Calculated properties

When La$_3$NBr$_6$ (Pbca) is calculated with r2SCAN+rVV10, the average Bader volume of La is 21.0 Å³, the average Bader volume of N is 15.6 Å³ and the average Bader volume of Br is 34.2 Å³. When CsCrN$_2$ (Fd$\bar{3}$m) is calculated with DFT-r2SCAN, the net magnetization is 0.25 μB per atom. We ran DFT-r2SCAN on Hf$_4$ZnC$_2$Bi (P$\bar{6}$m2) and found that its CIELAB lightness L* is 78, its redness (a*) is 0.00, its CIELAB b* is 14 and its chroma in the CIE L*a*b* colour space is 14. We ran r2SCAN+U shifted to the HSE06 gap on TlNiCo$_3$O$_8$ (C2/m) and found that its calculated blueshift of the absorption onset from the bandgap is 0.33 eV, its absorption threshold for vertical transitions at α = 10 μm⁻¹ is 1.89 eV, its α at 589 nm (direct transitions only) is 17 per μm and its ideal solar cell efficiency for a 0.5 μm thick absorber with direct absorption only is 23.5 %. When Ca$_2$Zn(BO$_3$)$_2$ (C2/m) is calculated with r2SCAN shifted to the HSE06 gap, the absorption threshold for vertical transitions at α = 1 μm⁻¹ is 6.52 eV, the calculated blueshift of the absorption onset from the bandgap is 0.50 eV, the absorption threshold for vertical transitions at α = 10 μm⁻¹ is 7.65 eV, the α at 589 nm (direct transitions only) is 0.00 per μm and the ideal solar cell efficiency for a 0.5 μm thick absorber with direct absorption only is 0.0 %. We ran DFT-r2SCAN on La$_6$PtGa$_2$ (P$\bar{6}$2m) and found that its 4s-projected electron count per Ga site in the occupied bands is 1.2, its occupied Ga 4s band centre relative to E$_F$ is -5.76 eV, its 4p-projected electron count per Ga site in the occupied bands is 2.2 and its occupied Ga 4p band centre relative to E$_F$ is -1.19 eV. We ran DFT-r2SCAN on Ca3Ga2Ge4 (C2/m) and found that its d$_{NN}$(Ga–Ge) is 2.50 angstrom, its shortest Ge–Ge distance is 2.57 angstrom and its d$_{NN}$(Ca–Ge) is 2.95 angstrom. When HfPt6Sn (P4/mmm) is calculated with DFT-r2SCAN, the DOS(E$_F$) (with SOC) is 0.22 per eV per atom. When CaAg$_2$Al$_3$ (P6/mmm) is calculated with DFT-r2SCAN, the optical dielectric constant (real part, 633 nm) is -9.4 and the ε$_2$ at 633 nm is 20. We ran DFT-HSE06 on Ba$_4$ZrV$_3$O$_{12}$ (C2) and found that its calculated band-gap energy is 2.27 eV. We ran r2SCAN+U on MnSb2O6 (P-31m) and found that its average Mn Bader charge is 1.63 e, its average Sb Bader charge is 3.05 e and its average O Bader charge is -1.29 e. We ran DFT-r2SCAN on YFeBC (P4/nmm) and found that its ⟨ε$_2$^inter⟩ (800–2500 nm) is 18. We ran DFT-r2SCAN on BiGaV$_2$O$_8$ (P$\bar{3}$m1) and found that its shear modulus of elasticity is 34.2 GPa, its elastic modulus is 93.2 GPa, its ν is 0.36, its theoretical density is 5.10 g/cc, its hydrostatic bulk modulus is 114 GPa and its universal anisotropy is 0.72. When Ce(HPO3)2 (P-3m1) is calculated with r2SCAN+rVV10, the energy above hull (E$_{hull}$) is 120 meV atom⁻¹, the crystal binding energy relative to isolated atoms is 5.29 eV/atom and the theoretical density is 3.36 g/cc. When TmNiGe (Pnma) is calculated with DFT-r2SCAN, the 4p-projected electron count per Ge site in the occupied bands is 3.2 and the occupied Ge 4p band centre relative to E$_F$ is -2.99 eV. When YFe$_4$Ge$_6$ (I$\bar{4}$2m) is calculated with DFT-r2SCAN, the average Y Bader charge is 1.72 e, the average Fe Bader charge is -0.14 e and the average Ge Bader charge is -0.20 e.